* NiSn₃Ge₈Te₁₂ [No. 1]: r2SCAN+rVV10 net magnetic moment 0.00 μB/atom
* CuPtPSe₂ [No. 36]: DFT-r2SCAN calculated band gap 0.00 eV
* Y₃Sn₅ [No. 43]: DFT-r2SCAN net magnetic moment 0.00 μB/atom
* Hf₃Pd₄As₄ [No. 6], (210) surface plane: DFT-r2SCAN surface energy 1.09 J/m2